Computed values

r2SCAN+rVV10 run on Rh4Ru2Sc2C (I4/mmm, No. 139) finished: magnetization M = 0.00 μ_B/atom
r2SCAN run on Bi2AcO4Cl (P4/mmm, No. 123) finished: magnetization M = 0.00 μ_B/atom
r2SCAN run on LaTaON2 (Pm) finished: magnetization M = 0.00 μ_B/atom
r2SCAN run on IrMoSi (Pnma, No. 62) finished: magnetization M = 0.00 μ_B/atom
r2SCAN+rVV10 run on LiMgN (R-3m) finished: magnetization M = 0.00 μ_B/atom
r2SCAN run on ZrCs2SCl4 (P4/mmm, No. 123) finished: magnetization M = 0.00 μ_B/atom
PBE run on GaZnMgLi (F-43m, No. 216) finished: magnetization M = 0.00 μ_B/atom
r2SCAN+rVV10 run on SrNa3B5O10 (P-1, No. 2) finished: magnetization M = 0.00 μ_B/atom